Task: estimate the HSE06 ΔSCF on r²SCAN geometries result for Ge on Zr's site next to Ta on Zr's site in monoclinic ZrO2 [P21/c] (charge -1, atom: Ge with 3 O at 1.93 to 2.03 Å, part of the defect) (remark: such values missed their lab check).
Answer: Ge 2p BE shift referenced to the germanium-on-zirconium defect with charge 0 -2.13 eV

Q: What does transition-state theory on r²SCAN+rVV10 give for an isolated Au adatom on graphene under 1.5% biaxial tensile strain (remark: this method missed its lab check on barriers; only a scale, as the barrier is under 3 kT)?
A: The adatom hop rate per path along the easy diffusion direction at 25 °C is 1.9e+11 s⁻¹, the adatom hop rate per path along the easy diffusion direction at 100 °C is 2.4e+11 s⁻¹, the adatom hop rate per path along the easy diffusion direction at 250 °C is 3.1e+11 s⁻¹ and the adatom hop rate per path along the easy diffusion direction at 400 °C is 3.6e+11 s⁻¹.

Q: What does r²SCAN on r²SCAN+rVV10 geometries give for a C atom (bonded to 3 H and C; one of 2 alike) of intact adsorbed iPrOH on bare Cu2O(111) (coverage 0.81 per nm²) (remark: another termination may be more stable; the surface is metastable, as it has a lower form; includes a rearrangement of the slab)?
A: The atoms-in-molecules (AIM) charge on C in the ground state is 0.05 e, the q_Bader(C) with the core hole (hole charge included) is -1.13 e, the adsorbate's uptake of Bader electrons in response to core ionisation (overstates the charge transfer) is 0.14 and the full span of initial-state C 1s XPS shifts within the set of like atoms (highest − lowest) is 0.09 eV.

Q: What does HSE06 give for Ti_Al–Li_Al in wurtzite aluminum nitride [P6_3mc, #186] (charge 0, spin 1/2, about Cs symmetry, nucleus: Ti with 4 N at 1.84 to 1.93 Å, part of the defect, 4.97 Å from the atom with the most spin)?
A: The Voronoi atomic spin population ρ is 0.002 electrons and the d-orbital spin population in the atom's PAW sphere is 0.002 electrons.

Q: What does LAK on r²SCAN geometries give for a Zn atom (bonded to 3 O; to 5 O without the defect; 2.33 Å from the defect) at an O vacancy holding two H (charge +2; as one H on metal and a hydroxyl; the missing O was bonded to 1 Ga and 3 Zn; nearest metals Zn at 1.9 Å, Zn at 2.0 Å, Zn at 2.3 Å, Ga at 3.1 Å and Zn at 3.4 Å) in amorphous oxide with a metal composition of In:Ga:Zn = 2:1:3 (remark: such values missed their lab check; a learned potential made the glass)?
A: The ⁶⁷Zn NQCC (C_Q) is 40.5 MHz.

Task: estimate the PBEsol ΔSCF on r²SCAN+rVV10 geometries result for a C atom (in a molecule with no bond to the surface; bonded to H, 2 C and Hf; one of 5 alike) of intact adsorbed HfCp(NMe2)3 on β-Si3N4(0001) with 6.0 NH2 and 6.0 NH per nm² (coverage 0.67 per nm²) (remark: not checked against measurements).
Answer: C 1s binding energy shift relative to C bonded to H, 2 C and Hf in gas-phase HfCp(NMe2)3 -0.80 eV

Q: What does optB86b-vdW on r²SCAN geometries give for vacancy-mediated potassium diffusion in cubic AlSc [Pm-3m, #221] (substitutional on the Al site, paired with an Al vacancy, chemical potentials limited by the elemental phases or spontaneous vacancy formation, competing compounds neglected) (remark: the same calculation in r2SCAN missed its lab check; the whole cell distorts, so it may depend on the cell's size; diffusion in real samples may be far faster)?
A: The E_a for diffusion, equilibrium c_v, Sc-rich is 2.61 eV and the E_a for diffusion, equilibrium c_v, Al-rich is 3.56 eV.

Q: What does rev-vdW-DF2 give for dissociation of adsorbed HI into adsorbed H and I on Al-terminated Al3Ta(110) precovered with 6.5 I per nm² (1.4 nm² surface supercell) (remark: the layer has a lower arrangement that the search missed)?
A: The I-H bond length in the transition state (breaking bond) is 1.86 Å, the imaginary frequency of the transition state (magnitude, rigid slab) is 388 1/cm, the net atomic Bader charges summed over the adsorbate in the transition state is -0.34 e and the zero-point energy correction to the forward activation energy is -0.09 eV.

Q: What does rev-vdW-DF2 give for the band of the rock of CH3 bonded to Ga (the lower in wavenumber of 2 such; one mode per cell) at the reacting site after the step GaMe3 → GaMe2* + Me* on bare Mo(110) (1.1 nm² cell) (remark: not checked against measurements; the product may have lower forms)?
A: The out-of-plane IR intensity per cell is 0.1 km/mol.

Q: What does r2SCAN give for H on O's site in α-Al2O3 [R-3c] (charge -2, 1 unpaired electron, H relaxed off the site, like an interstitial beside a vacancy)?
A: The interatomic distance from H to its 2nd nearest O among the neighbours of H and of its original site is 2.18 Å, the k_stretch(H–O) for the 2nd nearest O neighbouring H or its starting site is 3.3 eV/Å², the H–O distance for the 3rd nearest O atom among the neighbors of H and of its initial site is 2.32 Å, the H–O bond-stretching force constant (3rd closest O atom among the neighbours of H and of its original site) is 1.9 eV/Å², the H–Al distance for the 3rd nearest Al atom among the neighbors of H and of its initial site is 2.49 Å and the H–Al bond-stretching force constant (3rd closest Al atom among the neighbours of H and of its original site) is 0.1 eV/Å².

Q: What does r²SCAN+rVV10 give for the band of the Mo-O stretch of O bonded to Hf and Mo (one mode per cell) at the reacting site after the step MoCl5 → MoCl4* + Cl* on adsorbate-free monoclinic HfO2(-111) (1.3 nm² supercell) (remark: the product may have lower forms)?
A: The average bond length for the stretching mode is 1.746 Å and the bond-projected interatomic force constant in Cartesian coordinates is 32.5 eV/Å².

Task: estimate the HSE06 result for V_Si near the interface of coherently strained Si on Si0.75Ge0.25(001) (2.0 Å deep on the Si side of interface 1, 4 Si bonds at the site) (remark: one site in one model).
Answer: spin-only total magnetic moment of the supercell, charge state +1 1 Bohr magnetons, minimum Si–Si distance across the vacancy (q = +1) 3.01 Å and largest local magnetic moment by Hirshfeld analysis, on Si, charge state +1 0.45 Bohr magnetons

Task: estimate the r2SCAN result for a Ga atom (with a share of the trapped electrons; neighbours O at 1.84, 1.93 and 1.98 Å; nearest metal Zn at 2.71 Å; 1.69 Å from the defect) at an O vacancy holding one H (charge -1; as H on metal; the missing O was bonded to 1 In, 1 Ga and 2 Zn; nearest metals Ga at 1.7 Å, Zn at 1.9 Å, In at 2.1 Å, Zn at 2.2 Å and Zn at 3.4 Å) in a-InGaZnO4 (cooling rate 270 K/ps) (remark: such values missed their lab check; a learned potential made the glass; metals trap two of the electrons, and in HSE06 such forms are almost never as stable as charge +1).
Answer: C_Q(⁷¹Ga) 21.5 MHz and asymmetry parameter of the nuclear quadrupole interaction 0.27

Q: What does PBEsol on rescaled r²SCAN geometries give for the V_Ta–B complex in trigonal tantalum hemicarbide (Ta2C) [P-3m1, #164] (B coordinated by 1 C and 4 Ta, vacancy formation energy included, B referenced to α-rhombohedral boron and removed Ta to elemental Ta) (remark: not checked against measurements)?
A: The solution energy without ZPE correction is 4.37 eV.

Q: What does r²SCAN+rVV10 give for the reaction Si-CH3 + CH3OH → Si-OCH3 + CH4 of one molecule with one Si-CH3 bond in porous OSG (SiCOH) network of composition Si27C18O45H54 with three Si atoms for every two methyl groups (initial state with the molecule beside one typical 1.83 Å bond, which joins the target Si (neighbors: 3 O, 1 C) to the leaving C (neighbors: 3 H, 1 Si, angles to this bond 110°, 110° and 112°)) (remark: the glass is a bond-switching model)?
A: The partial charge of the attacked silicon from Bader analysis is 3.16 e, the Bader charge on the leaving C atom is -0.75 e, the Bader charge of the molecule-derived O is -1.19 e and the QTAIM charge of the transferred H atom is 0.62 e.

Q: What does r²SCAN+rVV10 give for the etch step (*O)SiF3 + COF2(g) → *OCOF + SiF4(g) (COF2 breaking the last Si-O back bond; once the site has reacted with 2 HF) on amorphous SiO2 surface with 4.1 fluorine atoms per square nanometer (reaction site: Si, initial bonds to F: 1.56, 1.57 and 1.57 Å, to O: 1.60 Å, bond broken: 1.60 Å, cell area: 1.45 nm²) (remark: this method missed its lab check on barriers; one patch of a glass that a learned potential made; one site of one small amorphous model; the surface is metastable, as it has a lower form)?
A: The ΔE‡ relative to the adsorbed reactants is 2.15 eV, the transition-state energy minus the sum of the isolated reactant energies is 1.79 eV and the reverse barrier from the adsorbed products is 2.10 eV.

Q: What does r2SCAN give for a Ga atom (bonded to 5 O; 3.33 Å from the defect) at an O vacancy (charge +2; the missing O was bonded to 1 In and 2 Ga; nearest metals Ga at 2.2 Å, Ga at 2.4 Å, Ga at 2.8 Å, Ga at 2.8 Å and In at 2.9 Å) in amorphous indium-gallium oxide (1:5 In:Ga) (remark: not checked against measurements; a learned potential made the glass; without the cell's charged background, about 0.2 eV higher per unit of positive charge; with the core hole its sign may differ)?
A: The initial-state Ga 1s core-level shift (CLS) from the mean Ga binding energy in the defect-free film is -0.35 eV and the initial-state Ga 1s core-level binding energy shift relative to the same atom in the defect-free structure is 0.15 eV.

Task: estimate the PBEsol result for cation-codoped polar orthorhombic ZrO2 containing Ge (3.12% of cation sites) and Sn (3.12% of cation sites) (zero stress, single Zr30GeSnO64 SQS, single domain, axis 1 ∥ long axis, axis 3 ∥ P (fluorite reference)) (remark: not checked against measurements).
Answer: 33 component of the piezoelectric strain tensor d -2.8 pm/V, 31 component of the piezoelectric strain tensor d -5.2 pm/V, 32 component of the piezoelectric strain tensor d -3.0 pm/V, 15 component of the piezoelectric strain tensor d -5.1 pm/V, 24 component of the piezoelectric strain tensor d 10.5 pm/V and effective thin-film piezoelectric constant d33,f, clamped in plane, along c -5.16 pm/V

Q: What does optB88-vdW on rev-vdW-DF2 geometries give for an ordered monolayer of the carboxylic acid C5H10O2 (R-COOH → RCOO* + ½ H2, R = butyl) on clean Nb(110) (3.72 molecules/nm², 2 per cell) (remark: not checked against measurements; noisy by about 0.05 eV)?
A: The work function of the bare surface is 4.70 eV.

Task: estimate the rev-vdW-DF2 result for a 5-atom Bi cluster on bare Ge(100), with buckled dimers (p(2×2)) (unreacted with the surface) (remark: the same calculation in r2SCAN+rVV10 missed its lab check).
Answer: energy of the non-flat (heaped or upright) geometry referenced to the flat-lying geometry 0.30 eV

Task: estimate the PBEsol on rescaled r²SCAN geometries result for a free-standing (111) nanofilm (thickness 2.96 nm) of cubic tantalum (Ta) [Im-3m, #229] (thickness of 31 atomic planes) (remark: functionals differ widely on its moments).
Answer: Fermi-level DOS per atom 1.30 states/(eV atom)

Q: What does r2SCAN give for the (01-12) surface plane of hexagonal tantalum nitride (TaN) [P-6m2, #187] (WC-type, 16.3 Å thick, relaxed p(1×1) cell, d(cut) = 0.42 Å, N termination opposite Ta termination, Ta side, Ta at 1.10 Å below the surface-most atom) (remark: r2SCAN probably overstates the clean faces' magnetism)?
A: The outward displacement from the ideal bulk position is 0.04 Å, the in-plane shift Δr_∥ from the bulk lattice site is 0.01 Å, the Bader charge is 1.12 e, the shortest Ta-N interatomic distance is 2.205 Å and the local magnetic moment is 0.02 Bohr magnetons.

Q: What does harmonic transition-state theory on r²SCAN+rVV10//rev-vdW-DF2 give for the reaction Cu(hfac)2* → Cu(hfac)* + hfac* on Al-terminated θ-CuAl2(001) precovered with 21.9 Cu per nm² (1.83 nm² cell, hfac: hexafluoroacetylacetonate) (remark: the same calculation in rev-vdW-DF2 missed its lab check on clean surfaces' barriers; the surface itself rearranges; the layer rearranges into a lower form than its reference; it may split as it lands; counts from the reactant's rearranged layer; the layer is metastable; only an estimate, as no saddle converged; may be too fast, as any rise to the separated fragments isn't counted)?
A: The decadic logarithm of the forward rate coefficient in s⁻¹ at 200 °C is 10.9, the decadic logarithm of the forward rate coefficient in s⁻¹ at 300 °C is 11.2 and the decadic logarithm of the forward rate coefficient in s⁻¹ at 400 °C is 11.3.

Q: What does CCSD(T)//ωB97X-D3(BJ) give for the gas-phase dissociation GeCl3(NHMe) → GeCl2(NHMe) + Cl (remark: not checked against measurements)?
A: The bond cleavage energy at 0 K is 3.89 eV.